First-principles data

HSE06 ΔSCF on r2SCAN+rVV10 geometries predicts that a surface Ga atom (bonded to 3 N, and to N of the adsorbate; level with the adsorbate-free surface's top heavy atom) beside intact adsorbed SiH3(NiPr2) on bare GaN(10-10) (coverage 1.01 per nm²) (remark: its lab check passed, but had no case like this; its calibration, in a metal, may not carry over; at best metastable, as a reacted form is lower) has a binding energy E_b of the gallium 2p3/2 level with respect to the vacuum level of the surface without adsorbates (calibrated to one measured line) of 1121.99 eV.
PBEsol ΔSCF on r2SCAN+rVV10 geometries predicts that a surface Ga atom (bonded to 3 As, and to N of the adsorbate; 0.2 Å below the adsorbate-free surface's top heavy atom) beside intact adsorbed ZrCp(NMe2)3 on clean GaAs(110) surface (coverage 0.74 per nm²) (remark: its lab check passed, but had no case like this; its calibration, in a metal, may not carry over) has a binding energy E_b of the gallium 2p3/2 level with respect to the vacuum level of the surface without adsorbates (calibrated to one measured line) of 1121.46 eV.
r2SCAN ΔSCF on r2SCAN+rVV10 geometries predicts that a surface Ga atom (bonded to 3 O, and to F of the adsorbate; 0.1 Å below the adsorbate-free surface's top heavy atom) beside reacted hexafluorobutadiene (split into F (on Ga) and C4F5 (on Ga and O)) on bare β-Ga2O3 (010) surface (coverage 0.73 per nm²) (remark: its lab check passed, but had no case like this; the surface is metastable, as it has a lower form; its calibration, in a metal, may not carry over; other products may be lower) has a binding energy E_b of the gallium 2p3/2 level with respect to the vacuum level of the surface without adsorbates (calibrated to one measured line) of 1123.17 eV.